Calculated properties

With r²SCAN+rVV10, we obtain for NaCl-type AlN with 25% Be and 25% Ti substitution on the cation sublattice (0 GPa, Al24Be12Ti12N48 quasirandom supercell, single configuration) an effective coordination number of Al of 5.9, a mean bond length of Al of 2.021 Å, an effective coordination number of Ti of 5.7, a mean bond length of Ti of 2.036 Å, an effective coordination number of Be of 3.0 and a mean bond length of Be of 1.742 Å. With harmonic transition-state theory on RPBE//rev-vdW-DF2, we obtain for the reaction Mo(CH3C(O)CHC(CH2)O)(acac)* → Mo(acac)* + CH3C(O)CHC(CH2)O* on Mo(111) (acac: acetylacetonate) (remark: close to its periodic image, so may depend on the cell's size; the barrier may be far too high, as the path may not begin at the reactant's lowest pose) a log10 of the forward rate constant in s⁻¹ (200 °C) of 7.0, a log10 of the forward rate constant in s⁻¹ (300 °C) of 8.1, a log10 of the forward rate constant in s⁻¹ (400 °C) of 8.9 and a log10 of the backward rate constant in s⁻¹ (300 °C, per site at unit coverages) of 5.6.